Relaxed structures from a DFT study of Sc on Al's site in Ga3AlP4 (P-43m)

They can include metastable forms and reference structures, such as a clean host or a free molecule. Learned potentials proposed many of the starting structures, and made any amorphous part.

A periodic cell (Al5Ga18P24Sc, charge -1, net moment 1 μB), relaxed in HSE06 with forces of up to 0.11 eV/Å left:
48
Lattice="-5.4595 -5.4595 5.4595 -5.4595 5.4595 5.4595 -5.4595 0 -10.9189" pbc="T T T"
P -6.81 1.338 -6.848
Ga -8.169 -2.689 -5.455
Al -5.455 0 -5.482
Ga -8.175 2.689 -5.475
P -6.802 -1.34 -4.09
P -9.562 1.353 -4.095
P -4.121 1.374 -4.117
P -9.476 -4.005 -4.012
Ga -2.758 0.002 -2.755
Ga -10.922 -2.69 -2.708
Ga -13.646 -0.019 -2.73
Ga -8.2 0.001 -2.733
Ga -10.933 2.689 -2.7
Ga -5.475 2.722 -2.733
P -4.094 -1.381 -1.371
P -6.833 1.365 -1.37
P -9.555 4.078 -1.367
P -6.82 -4.086 -1.339
P -9.563 -1.338 -1.337
P -12.3 1.338 -1.332
Ga -8.2 -2.728 0
Al -10.939 -0.004 0.029
Al -5.459 -0.003 -0.031
Ga -8.2 2.712 0
P -6.836 -1.335 1.334
P -4.094 1.34 1.328
P -12.304 -1.383 1.368
P -9.569 1.365 1.371
P -6.842 4.076 1.365
Ga -5.472 -2.688 2.7
Ga -8.198 0.001 2.73
Ga -2.753 -0.018 2.73
Ga -10.927 2.722 2.732
Ga -5.461 2.692 2.699
Ga -13.637 0.003 2.752
P -6.914 -4.006 4.004
P -4.05 4.009 4.035
P -4.111 -1.352 4.103
P -9.597 -1.34 4.087
P -6.834 1.353 4.089
Ga -8.225 -2.69 5.445
Sc -5.478 -5.439 5.469
Al -10.943 -0.002 5.482
Al -5.47 -0.002 5.459
Ga -8.224 2.686 5.468
P -6.83 -1.352 6.815
P -9.586 1.335 6.845
P -6.9 3.996 6.893

A periodic cell (Al5Ga18P24Sc, charge +2), relaxed in HSE06:
48
Lattice="-5.4595 -5.4595 5.4595 -5.4595 5.4595 5.4595 -5.4595 0 -10.9189" pbc="T T T"
Ga -8.18 0.008 -8.154
P -9.557 -1.338 -6.787
P -6.81 1.367 -6.823
Ga -8.158 -2.697 -5.455
Al -5.472 -0.007 -5.468
Al -10.897 0.042 -5.42
Ga -8.152 2.708 -5.426
P -6.8 -1.348 -4.059
P -9.516 1.369 -4.069
P -9.49 -4.015 -4.021
P -12.318 4 -3.971
Ga -2.842 0.196 -2.822
Ga -10.944 -2.701 -2.727
Ga -13.61 -0.008 -2.686
Ga -8.163 0.018 -2.701
Ga -10.832 2.7 -2.673
P -9.551 -1.338 -1.371
P -4.035 -1.333 -1.355
P -6.817 -4.059 -1.34
P -14.953 -1.376 -1.32
P -12.273 1.375 -1.331
P -6.802 1.4 -1.336
P -9.51 4.112 -1.315
Ga -8.179 -2.671 -0.011
Al -10.899 0.01 0.018
Al -5.462 -0.001 -0.008
Ga -8.167 2.732 0.061
P -9.634 -3.995 1.295
P -4.012 1.307 1.293
P -12.28 -1.336 1.367
P -6.819 -1.328 1.383
P -9.544 1.374 1.383
P -6.8 4.133 1.477
Ga -13.627 -0.001 2.748
Ga -8.182 0.046 2.747
Ga -5.26 2.643 2.655
Ga -10.89 2.731 2.74
Ga -10.933 -2.669 2.76
Ga -5.469 -2.672 2.768
P -6.846 -4.021 4.109
P -9.56 -1.303 4.12
P -6.779 1.436 4.115
Sc -6.481 4.45 4.409
Ga -8.194 -2.659 5.454
Al -10.946 0.019 5.481
Ga -8.318 2.597 5.54
P -6.819 -1.332 6.82
P -9.614 1.323 6.937

A periodic cell (Al5Ga18P24Sc, charge +4), relaxed in HSE06:
48
Lattice="-5.4595 -5.4595 5.4595 -5.4595 5.4595 5.4595 -5.4595 0 -10.9189" pbc="T T T"
P -6.734 -1.281 -9.444
Ga -8.193 0.013 -8.135
P -6.851 1.365 -6.778
Ga -8.231 -2.766 -5.575
Al -5.499 -0.034 -5.417
Al -10.856 0.06 -5.408
Ga -8.107 2.725 -5.315
P -6.899 -1.432 -4.096
P -9.526 1.398 -4.036
Ga -2.849 0.173 -2.779
Ga -5.463 -2.728 -2.732
Ga -8.143 0.033 -2.73
Ga -13.595 0.101 -2.714
Ga -10.834 2.769 -2.67
Ga -11.185 -2.42 -2.424
P -6.883 -4.089 -1.421
P -12.203 1.386 -1.359
P -9.49 -1.319 -1.341
P -4.037 -1.34 -1.348
P -6.789 1.393 -1.341
P -9.528 4.125 -1.3
P -14.787 -1.004 -0.97
Ga -8.174 -2.728 0
Al -10.854 0.044 0.042
Al -5.461 -0.009 -0.018
Ga -8.167 2.731 0.028
P -14.909 0.541 0.577
P -9.627 -4.027 1.321
P -4.021 1.326 1.327
P -12.16 -1.366 1.395
P -6.841 -1.326 1.354
P -9.524 1.411 1.402
P -6.807 4.194 1.435
Ga -5.644 2.442 2.441
Ga -5.502 -2.646 2.722
Ga -13.656 -0.119 2.694
Ga -8.189 0.031 2.737
Ga -10.872 -2.694 2.813
P -6.796 -3.993 4.136
P -9.522 -1.311 4.135
P -4.135 -1.341 4.106
P -6.812 1.435 4.191
Sc -6.471 4.493 4.467
Al -10.935 0.043 5.421
Ga -8.189 -2.674 5.474
Ga -8.296 2.697 5.62
P -6.837 -1.305 6.816
P -9.633 1.357 6.904

A periodic cell (Al5Ga18P24Sc, charge -2, net moment 2 μB), relaxed in HSE06 with forces of up to 0.14 eV/Å left:
48
Lattice="-5.4595 -5.4595 5.4595 -5.4595 5.4595 5.4595 -5.4595 0 -10.9189" pbc="T T T"
Sc -5.477 0.009 -10.896
P -6.808 1.345 -6.846
Ga -8.167 -2.706 -5.455
Al -5.446 0.006 -5.479
Ga -8.173 2.706 -5.483
P -6.801 -1.331 -4.099
P -9.557 1.37 -4.101
P -9.462 -4.02 -4.008
Ga -2.762 0.003 -2.77
Ga -10.906 -2.703 -2.715
Ga -5.461 -2.714 -2.729
Ga -13.619 -0.012 -2.75
Ga -8.193 0.009 -2.739
Ga -10.928 2.696 -2.701
P -4.089 -1.367 -1.369
P -6.825 1.373 -1.375
P -9.55 4.091 -1.368
P -6.804 -4.075 -1.335
P -9.558 -1.326 -1.343
P -12.288 1.335 -1.335
Ga -8.189 -2.704 -0.002
Al -10.922 0.001 0.035
Al -5.459 0.003 -0.033
Ga -8.192 2.732 -0.002
P -9.573 -4.074 1.334
P -6.821 -1.329 1.343
P -4.092 1.344 1.333
P -12.293 -1.37 1.368
P -9.557 1.374 1.374
P -6.832 4.088 1.364
Ga -10.921 -2.718 2.726
Ga -5.464 -2.705 2.708
Ga -8.186 0.008 2.733
Ga -2.761 -0.006 2.744
Ga -5.447 2.706 2.705
Ga -13.613 0.004 2.765
P -6.905 -4.025 4
P -4.113 -1.363 4.114
P -9.579 -1.333 4.093
P -6.82 1.368 4.095
Ga -8.207 -2.708 5.44
Al -10.935 0 5.477
Al -5.46 0.004 5.458
Ga -8.216 2.693 5.47
P -6.805 -1.368 6.799
P -9.573 1.336 6.842
P -6.908 4.01 6.908
P -9.493 -1.417 9.484

A periodic cell (Al5Ga18P24Sc, charge -4), relaxed in HSE06:
48
Lattice="-5.4595 -5.4595 5.4595 -5.4595 5.4595 5.4595 -5.4595 0 -10.9189" pbc="T T T"
P -6.82 1.328 -6.856
Ga -8.187 -2.733 -5.459
Al -5.464 -0.007 -5.487
Ga -8.187 2.702 -5.496
P -6.814 -1.343 -4.108
P -9.571 1.362 -4.115
P -4.136 1.376 -4.142
P -9.465 -4.061 -4.013
Ga -13.611 -0.028 -2.764
Ga -8.205 0 -2.751
Ga -2.783 -0.016 -2.793
Ga -10.908 -2.731 -2.732
Ga -5.469 -2.723 -2.739
Ga -10.938 2.69 -2.714
P -4.101 -1.376 -1.371
P -9.565 -1.34 -1.352
P -6.837 1.365 -1.382
P -9.563 4.084 -1.374
P -6.801 -4.083 -1.334
P -12.292 1.319 -1.339
Ga -8.197 -2.713 -0.01
Al -10.924 -0.015 0.027
Al -5.476 -0.009 -0.04
Sc -0.041 -0.014 0.02
Ga -8.2 2.724 -0.01
P -6.83 -1.341 1.337
P -4.106 1.329 1.324
P -12.298 -1.382 1.356
P -9.563 1.364 1.365
P -6.834 4.08 1.354
P -1.472 -1.448 1.455
Ga -10.927 -2.726 2.719
Ga -5.476 -2.731 2.709
Ga -8.189 0.001 2.729
Ga -2.785 -0.018 2.745
Ga -5.449 2.706 2.707
Ga -13.608 -0.014 2.767
P -6.923 -4.06 3.982
P -4.133 -1.381 4.116
P -9.584 -1.343 4.088
P -6.822 1.36 4.094
Ga -8.206 -2.732 5.428
Al -10.936 -0.011 5.469
Al -5.469 -0.015 5.452
Ga -8.222 2.686 5.466
P -6.803 -1.389 6.785
P -9.579 1.319 6.838
P -9.493 -1.402 9.474

A periodic cell (Al5Ga18P24Sc, charge -3, net moment 1 μB), relaxed in HSE06:
48
Lattice="-5.4595 -5.4595 5.4595 -5.4595 5.4595 5.4595 -5.4595 0 -10.9189" pbc="T T T"
P -6.811 1.345 -6.85
Ga -8.166 -2.7 -5.455
Al -5.458 0.01 -5.485
Ga -8.169 2.712 -5.478
P -6.798 -1.333 -4.096
P -9.557 1.364 -4.102
P -9.453 -4.021 -4.003
Ga -2.761 0.003 -2.772
Ga -10.903 -2.698 -2.714
Ga -5.462 -2.727 -2.729
Ga -13.616 -0.018 -2.745
Ga -8.193 0.013 -2.741
Ga -10.922 2.704 -2.705
Ga -5.461 2.729 -2.732
P -4.095 -1.366 -1.37
P -6.824 1.372 -1.369
P -9.551 4.091 -1.361
P -6.799 -4.077 -1.328
P -9.552 -1.33 -1.34
P -12.283 1.338 -1.337
Ga -8.19 -2.719 0
Al -10.925 0 0.027
Al -5.456 0.005 -0.024
Sc -0.022 0.013 0.022
Ga -8.193 2.719 -0.001
P -9.584 -4.077 1.331
P -6.826 -1.331 1.339
P -4.091 1.347 1.334
P -12.285 -1.371 1.37
P -9.561 1.372 1.372
P -6.831 4.087 1.358
P -1.456 -1.449 1.453
Ga -5.464 -2.7 2.704
Ga -8.185 0.013 2.734
Ga -2.763 -0.014 2.742
Ga -5.449 2.715 2.706
Ga -13.614 0.004 2.765
P -6.913 -4.022 3.99
P -4.116 -1.357 4.115
P -9.585 -1.331 4.091
P -6.819 1.363 4.095
Ga -8.208 -2.699 5.438
Al -10.926 0.005 5.484
Al -5.462 -0.003 5.459
Ga -8.216 2.701 5.465
P -6.806 -1.361 6.803
P -9.567 1.337 6.842
P -9.486 -1.417 9.484

A periodic cell (Al5Ga18P24Sc, charge +1, net moment 1 μB), relaxed in HSE06:
48
Lattice="-5.4595 -5.4595 5.4595 -5.4595 5.4595 5.4595 -5.4595 0 -10.9189" pbc="T T T"
Ga -8.18 -0.01 -8.159
P -9.563 -1.34 -6.802
P -6.818 1.359 -6.822
Ga -8.17 -2.707 -5.469
Al -5.468 -0.007 -5.472
Al -10.899 0.031 -5.434
Ga -8.158 2.701 -5.427
P -6.801 -1.353 -4.065
P -9.531 1.367 -4.068
P -9.484 -4.012 -4.013
P -12.275 4.056 -3.992
Ga -2.823 0.163 -2.81
Ga -10.951 -2.707 -2.72
Ga -13.616 -0.003 -2.705
Ga -8.169 0.015 -2.711
Ga -10.877 2.701 -2.679
P -14.921 -1.393 -1.352
P -9.555 -1.338 -1.364
P -6.818 -4.066 -1.344
P -4.022 -1.344 -1.336
P -12.272 1.362 -1.336
P -6.806 1.393 -1.343
P -9.526 4.094 -1.325
Ga -8.18 -2.679 -0.009
Al -10.916 0.004 0.024
Al -5.454 0.006 -0.017
Ga -8.172 2.734 0.053
P -9.623 -4.014 1.304
P -4.029 1.315 1.309
P -12.282 -1.353 1.375
P -6.821 -1.316 1.367
P -9.548 1.37 1.382
P -6.807 4.12 1.453
Ga -5.466 -2.669 2.733
Ga -10.882 2.738 2.748
Ga -5.303 2.653 2.668
Ga -10.928 -2.682 2.756
Ga -13.639 -0.011 2.752
Ga -8.174 0.051 2.754
P -6.86 -3.98 4.071
P -9.561 -1.312 4.112
P -6.792 1.44 4.134
Sc -6.406 4.546 4.526
Ga -8.201 -2.667 5.461
Al -10.949 0.006 5.478
Ga -8.261 2.646 5.627
P -6.817 -1.334 6.816
P -9.621 1.313 6.904

A periodic cell (Al5Ga18P24Sc, charge +3, net moment 1 μB), relaxed in HSE06 with forces of up to 0.11 eV/Å left:
48
Lattice="-5.4595 -5.4595 5.4595 -5.4595 5.4595 5.4595 -5.4595 0 -10.9189" pbc="T T T"
P -6.825 -1.343 -9.468
Ga -8.227 -0.023 -8.14
P -6.877 1.365 -6.801
Ga -8.166 -2.766 -5.569
Al -5.501 -0.023 -5.454
Al -10.865 0.045 -5.407
Ga -8.105 2.771 -5.33
P -6.862 -1.416 -4.102
P -9.509 1.401 -4.073
Ga -8.144 0.029 -2.751
Ga -2.859 0.181 -2.776
Ga -13.597 0.115 -2.66
Ga -10.827 2.781 -2.727
Ga -11.181 -2.453 -2.462
P -6.85 -4.079 -1.405
P -9.494 -1.333 -1.367
P -12.147 1.414 -1.389
P -4.036 -1.353 -1.344
P -6.8 1.385 -1.346
P -9.525 4.146 -1.343
P -14.785 -0.882 -0.848
Ga -8.171 -2.726 -0.006
Al -10.86 0.032 0.022
Al -5.469 -0.021 -0.026
Ga -8.194 2.737 0
P -14.78 0.707 0.712
P -9.629 -4.038 1.299
P -4.038 1.316 1.325
P -12.132 -1.378 1.411
P -6.835 -1.335 1.363
P -9.525 1.399 1.385
P -6.836 4.177 1.43
Ga -5.691 2.411 2.417
Ga -5.508 -2.679 2.744
Ga -13.598 -0.087 2.694
Ga -8.193 0.027 2.735
Ga -10.902 2.739 2.728
Ga -10.859 -2.719 2.805
P -6.854 -4.015 4.111
P -4.137 -1.363 4.126
P -9.529 -1.319 4.135
P -6.827 1.434 4.201
Sc -6.452 4.489 4.493
Al -10.944 0.02 5.433
Ga -8.198 -2.682 5.472
Ga -8.317 2.689 5.671
P -6.864 -1.296 6.828
P -9.651 1.315 6.916

A periodic cell (Al5Ga18P24Sc), relaxed in DD-RSH-CAM:
48
Lattice="-5.4595 -5.4595 5.4595 -5.4595 5.4595 5.4595 -5.4595 0 -10.9189" pbc="T T T"
P -6.814 1.34 -6.836
Ga -8.163 -2.696 -5.456
Al -5.454 -0.001 -5.475
Ga -8.171 2.69 -5.461
P -6.802 -1.34 -4.095
P -9.566 1.353 -4.096
P -4.122 1.371 -4.121
P -9.472 -4.005 -4.003
Ga -2.77 -0.003 -2.765
Ga -10.925 -2.696 -2.699
Ga -5.465 -2.731 -2.728
Ga -8.197 -0.003 -2.732
Ga -10.928 2.689 -2.698
Ga -5.473 2.73 -2.734
P -4.104 -1.368 -1.366
P -6.83 1.363 -1.373
P -9.56 4.085 -1.362
P -6.817 -4.087 -1.34
P -9.567 -1.335 -1.338
P -12.294 1.338 -1.335
Ga -8.2 -2.722 -0.001
Al -10.931 0 0.028
Al -5.468 0.002 -0.029
Ga -8.198 2.718 -0.002
P -6.832 -1.335 1.335
P -4.103 1.339 1.334
P -12.296 -1.369 1.365
P -9.568 1.363 1.369
P -6.838 4.085 1.36
Ga -5.473 -2.695 2.695
Ga -8.2 -0.003 2.728
Ga -2.766 -0.012 2.747
Ga -5.47 2.691 2.696
Ga -13.628 -0.003 2.764
P -6.923 -4.006 4
P -4.031 3.999 4.018
P -4.12 -1.365 4.111
P -9.594 -1.34 4.093
P -6.831 1.352 4.094
Sc -5.473 -5.447 5.463
Ga -8.233 -2.698 5.451
Al -10.944 -0.002 5.473
Al -5.47 0.001 5.46
Ga -8.228 2.688 5.456
P -6.82 -1.365 6.807
P -9.585 1.339 6.834
P -6.913 3.992 6.903
Ga -8.174 -0.01 8.17

A periodic cell (Al5Ga18P24Sc, charge -1, net moment 1 μB), relaxed in DD-RSH-CAM:
48
Lattice="-5.4595 -5.4595 5.4595 -5.4595 5.4595 5.4595 -5.4595 0 -10.9189" pbc="T T T"
P -6.81 1.337 -6.844
Ga -8.163 -2.69 -5.455
Al -5.457 0.001 -5.482
Ga -8.171 2.691 -5.47
P -6.798 -1.338 -4.093
P -9.564 1.35 -4.098
P -4.127 1.371 -4.121
P -9.47 -4.003 -4.006
Ga -2.761 0.001 -2.759
Ga -10.92 -2.689 -2.702
Ga -8.199 0.001 -2.734
Ga -10.929 2.691 -2.699
Ga -5.475 2.721 -2.733
P -4.101 -1.373 -1.368
P -6.83 1.362 -1.367
P -9.558 4.083 -1.363
P -6.815 -4.088 -1.335
P -9.564 -1.334 -1.333
P -12.296 1.335 -1.333
Ga -8.2 -2.73 0
Al -10.939 -0.002 0.026
Al -5.46 0 -0.026
Sc -0.019 0.017 0.009
Ga -8.2 2.711 -0.001
P -6.834 -1.334 1.331
P -4.098 1.338 1.33
P -12.297 -1.375 1.366
P -9.572 1.362 1.367
P -6.839 4.082 1.36
Ga -5.473 -2.688 2.694
Ga -8.198 0.002 2.73
Ga -2.76 -0.021 2.737
Ga -10.925 2.721 2.732
Ga -5.465 2.695 2.697
Ga -13.633 0.001 2.756
P -6.92 -4.002 3.998
P -4.04 4.004 4.027
P -4.119 -1.356 4.11
P -9.6 -1.336 4.09
P -6.83 1.35 4.093
Ga -8.231 -2.689 5.445
Al -10.942 -0.001 5.482
Al -5.471 -0.003 5.46
Ga -8.227 2.689 5.462
P -6.823 -1.358 6.81
P -9.586 1.335 6.838
P -6.91 3.992 6.9
Ga -8.181 -0.021 8.181

A periodic cell (Al5Ga18P24Sc, charge +2), relaxed in DD-RSH-CAM:
48
Lattice="-5.4595 -5.4595 5.4595 -5.4595 5.4595 5.4595 -5.4595 0 -10.9189" pbc="T T T"
Ga -8.176 0.002 -8.156
P -9.56 -1.332 -6.782
P -6.807 1.364 -6.821
Ga -8.164 -2.703 -5.453
Al -5.476 -0.013 -5.469
Al -10.897 0.047 -5.42
Ga -8.151 2.707 -5.426
P -6.799 -1.351 -4.059
P -9.518 1.367 -4.07
P -9.517 -4.041 -4.048
P -12.299 4.016 -3.981
Ga -2.848 0.201 -2.826
Ga -10.945 -2.708 -2.736
Ga -13.608 -0.008 -2.685
Ga -8.162 0.018 -2.701
Ga -10.832 2.703 -2.673
P -9.557 -1.338 -1.374
P -6.817 -4.061 -1.339
P -14.953 -1.369 -1.311
P -4.028 -1.332 -1.348
P -12.269 1.373 -1.328
P -6.797 1.399 -1.332
P -9.509 4.114 -1.309
Ga -8.18 -2.669 -0.013
Al -10.9 0.008 0.016
Al -5.459 -0.004 -0.011
Ga -8.164 2.731 0.067
P -9.645 -3.995 1.286
P -4.009 1.299 1.286
P -12.278 -1.331 1.364
P -6.818 -1.322 1.381
P -9.548 1.368 1.379
P -6.796 4.135 1.483
Ga -13.634 0.003 2.742
Ga -5.249 2.64 2.653
Ga -10.884 2.731 2.744
Ga -10.933 -2.665 2.76
Ga -5.467 -2.67 2.77
Ga -8.178 0.053 2.753
P -6.845 -4.02 4.112
P -9.564 -1.295 4.124
P -6.773 1.445 4.122
Sc -6.485 4.448 4.411
Ga -8.196 -2.655 5.454
Al -10.952 0.017 5.482
Ga -8.316 2.597 5.56
P -6.815 -1.326 6.815
P -9.624 1.313 6.939

A periodic cell (Al5Ga18P24Sc, charge +4), relaxed in DD-RSH-CAM:
48
Lattice="-5.4595 -5.4595 5.4595 -5.4595 5.4595 5.4595 -5.4595 0 -10.9189" pbc="T T T"
P -6.727 -1.279 -9.449
Ga -8.19 0.007 -8.133
P -6.842 1.359 -6.781
Ga -8.246 -2.779 -5.568
Al -5.504 -0.04 -5.417
Al -10.854 0.066 -5.408
Ga -8.105 2.723 -5.321
P -6.901 -1.436 -4.099
P -9.525 1.396 -4.037
Ga -2.856 0.185 -2.783
Ga -5.46 -2.725 -2.729
Ga -8.138 0.036 -2.73
Ga -13.593 0.091 -2.713
Ga -10.834 2.768 -2.666
Ga -11.17 -2.431 -2.436
P -6.882 -4.092 -1.422
P -12.203 1.381 -1.354
P -9.488 -1.315 -1.34
P -4.031 -1.337 -1.344
P -6.783 1.394 -1.336
P -9.528 4.131 -1.294
P -14.801 -1.015 -0.977
Ga -8.171 -2.727 0
Al -10.852 0.046 0.039
Al -5.456 -0.009 -0.019
Ga -8.161 2.737 0.034
P -14.944 0.534 0.568
P -9.642 -4.023 1.311
P -4.015 1.319 1.322
P -12.161 -1.355 1.388
P -6.837 -1.318 1.352
P -9.525 1.41 1.399
P -6.802 4.202 1.443
Ga -5.629 2.446 2.444
Ga -5.503 -2.643 2.724
Ga -13.671 -0.109 2.684
Ga -8.183 0.04 2.741
Ga -10.875 -2.684 2.813
P -6.788 -3.998 4.143
P -9.522 -1.303 4.139
P -4.138 -1.338 4.113
P -6.806 1.444 4.199
Sc -6.478 4.481 4.458
Al -10.94 0.043 5.42
Ga -8.187 -2.673 5.472
Ga -8.302 2.692 5.634
P -6.826 -1.305 6.808
P -9.643 1.344 6.909

A periodic cell (Al5Ga18P24Sc, charge -2, net moment 2 μB), relaxed in DD-RSH-CAM with forces of up to 0.12 eV/Å left:
48
Lattice="-5.4595 -5.4595 5.4595 -5.4595 5.4595 5.4595 -5.4595 0 -10.9189" pbc="T T T"
Sc -5.475 0.004 -10.9
P -6.807 1.345 -6.843
Ga -8.165 -2.702 -5.455
Al -5.451 0.008 -5.477
Ga -8.168 2.702 -5.473
P -6.795 -1.332 -4.098
P -9.56 1.361 -4.102
P -9.457 -4.015 -4.002
Ga -2.763 0.002 -2.773
Ga -10.907 -2.699 -2.711
Ga -5.458 -2.717 -2.728
Ga -13.617 -0.009 -2.749
Ga -8.189 0.008 -2.738
Ga -10.922 2.696 -2.701
P -4.095 -1.359 -1.366
P -6.821 1.372 -1.371
P -9.555 4.095 -1.36
P -6.802 -4.078 -1.333
P -9.556 -1.325 -1.339
P -12.284 1.338 -1.333
Ga -8.189 -2.707 -0.002
Al -10.92 0.003 0.03
Al -5.461 0.006 -0.029
Ga -8.192 2.728 -0.003
P -9.578 -4.078 1.331
P -6.821 -1.327 1.338
P -4.094 1.344 1.332
P -12.285 -1.364 1.365
P -9.56 1.372 1.37
P -6.828 4.092 1.357
Ga -10.921 -2.719 2.725
Ga -5.465 -2.702 2.705
Ga -8.189 0.007 2.731
Ga -2.763 -0.005 2.747
Ga -5.454 2.704 2.702
Ga -13.613 0.001 2.767
P -6.913 -4.018 3.995
P -4.117 -1.362 4.116
P -9.586 -1.33 4.095
P -6.819 1.361 4.097
Ga -8.211 -2.703 5.441
Al -10.933 0.005 5.476
Al -5.462 0 5.459
Ga -8.219 2.694 5.462
P -6.804 -1.365 6.8
P -9.573 1.338 6.839
P -6.917 4.002 6.915
P -9.48 -1.433 9.476

A periodic cell (Al5Ga18P24Sc, charge -4), relaxed in DD-RSH-CAM:
48
Lattice="-5.4595 -5.4595 5.4595 -5.4595 5.4595 5.4595 -5.4595 0 -10.9189" pbc="T T T"
P -6.82 1.327 -6.854
Ga -8.185 -2.731 -5.461
Al -5.465 -0.006 -5.486
Ga -8.185 2.702 -5.494
P -6.812 -1.343 -4.11
P -9.573 1.361 -4.117
P -4.139 1.376 -4.145
P -9.463 -4.059 -4.011
Ga -13.608 -0.027 -2.766
Ga -8.205 0 -2.752
Ga -2.786 -0.017 -2.795
Ga -10.91 -2.73 -2.73
Ga -5.469 -2.725 -2.74
Ga -10.934 2.69 -2.712
Ga -5.468 2.733 -2.74
P -4.105 -1.374 -1.369
P -9.567 -1.34 -1.351
P -6.836 1.363 -1.38
P -9.566 4.087 -1.37
P -6.799 -4.084 -1.331
P -12.288 1.318 -1.337
Ga -8.197 -2.714 -0.01
Al -10.922 -0.015 0.026
Al -5.478 -0.008 -0.039
Sc -0.042 -0.013 0.022
Ga -8.2 2.722 -0.01
P -6.828 -1.34 1.336
P -4.109 1.328 1.323
P -12.295 -1.38 1.353
P -9.565 1.362 1.363
P -6.831 4.081 1.35
P -1.475 -1.451 1.457
Ga -5.473 -2.729 2.706
Ga -8.188 0.001 2.73
Ga -2.788 -0.017 2.747
Ga -5.451 2.706 2.706
Ga -13.606 -0.016 2.769
P -6.925 -4.058 3.98
P -4.136 -1.381 4.118
P -9.585 -1.342 4.09
P -6.819 1.359 4.096
Ga -8.208 -2.731 5.43
Al -10.935 -0.01 5.468
Al -5.469 -0.015 5.452
Ga -8.224 2.685 5.462
P -6.801 -1.389 6.782
P -9.579 1.317 6.835
P -9.493 -1.403 9.473

A periodic cell (Al5Ga18P24Sc, charge -3, net moment 1 μB), relaxed in DD-RSH-CAM with forces of up to 0.13 eV/Å left:
48
Lattice="-5.4595 -5.4595 5.4595 -5.4595 5.4595 5.4595 -5.4595 0 -10.9189" pbc="T T T"
P -6.81 1.344 -6.849
Ga -8.162 -2.698 -5.457
Al -5.46 0.01 -5.485
Ga -8.166 2.712 -5.475
P -6.795 -1.331 -4.096
P -9.56 1.364 -4.106
P -9.451 -4.019 -4.002
Ga -2.763 0.002 -2.774
Ga -10.904 -2.697 -2.712
Ga -5.462 -2.73 -2.729
Ga -13.614 -0.02 -2.746
Ga -8.194 0.014 -2.741
Ga -10.917 2.704 -2.702
Ga -5.462 2.727 -2.731
P -4.099 -1.363 -1.369
P -6.822 1.369 -1.366
P -9.552 4.095 -1.357
P -6.796 -4.079 -1.324
P -9.552 -1.328 -1.338
P -12.28 1.337 -1.336
Ga -8.191 -2.721 0
Al -10.924 0 0.026
Al -5.457 0.005 -0.022
Sc -0.024 0.014 0.024
Ga -8.193 2.716 -0.001
P -9.588 -4.079 1.328
P -6.826 -1.329 1.337
P -4.093 1.346 1.332
P -12.281 -1.368 1.368
P -9.563 1.369 1.37
P -6.83 4.09 1.354
P -1.458 -1.454 1.455
Ga -5.462 -2.697 2.7
Ga -8.184 0.014 2.735
Ga -2.766 -0.015 2.743
Ga -5.452 2.716 2.704
Ga -13.611 0.003 2.767
P -6.914 -4.02 3.987
P -4.12 -1.358 4.118
P -9.586 -1.329 4.091
P -6.815 1.363 4.098
Ga -8.211 -2.698 5.438
Al -10.924 0.006 5.484
Al -5.462 -0.004 5.46
Ga -8.219 2.7 5.46
P -6.804 -1.363 6.8
P -9.566 1.335 6.84
P -9.487 -1.419 9.485

A periodic cell (Al5Ga18P24Sc, charge +1, net moment 1 μB), relaxed in DD-RSH-CAM with forces of up to 0.10 eV/Å left:
48
Lattice="-5.4595 -5.4595 5.4595 -5.4595 5.4595 5.4595 -5.4595 0 -10.9189" pbc="T T T"
Ga -8.178 -0.012 -8.159
P -9.566 -1.335 -6.798
P -6.816 1.356 -6.819
Ga -8.177 -2.712 -5.467
Al -5.471 -0.012 -5.473
Al -10.899 0.036 -5.435
Ga -8.156 2.7 -5.425
P -6.799 -1.355 -4.066
P -9.533 1.364 -4.07
P -9.508 -4.035 -4.037
P -12.265 4.061 -3.993
Ga -2.828 0.175 -2.814
Ga -10.952 -2.712 -2.728
Ga -13.614 -0.003 -2.703
Ga -8.168 0.015 -2.711
Ga -10.872 2.701 -2.675
P -9.56 -1.338 -1.367
P -6.818 -4.067 -1.344
P -14.923 -1.388 -1.344
P -4.013 -1.341 -1.332
P -12.268 1.36 -1.333
P -6.803 1.391 -1.339
P -9.524 4.096 -1.319
Ga -8.181 -2.676 -0.01
Al -10.917 0.001 0.021
Al -5.452 0.003 -0.02
Ga -8.168 2.735 0.06
P -9.633 -4.012 1.295
P -4.026 1.306 1.3
P -12.28 -1.349 1.373
P -6.819 -1.311 1.364
P -9.552 1.364 1.377
P -6.803 4.124 1.462
Ga -5.466 -2.665 2.734
Ga -13.645 -0.009 2.746
Ga -5.291 2.65 2.664
Ga -10.928 -2.679 2.758
Ga -8.17 0.057 2.758
Ga -10.877 2.739 2.751
P -6.854 -3.981 4.077
P -9.563 -1.304 4.115
P -6.786 1.449 4.139
Sc -6.411 4.541 4.521
Ga -8.201 -2.664 5.461
Al -10.955 0.005 5.478
Ga -8.263 2.642 5.64
P -6.815 -1.327 6.811
P -9.631 1.304 6.907
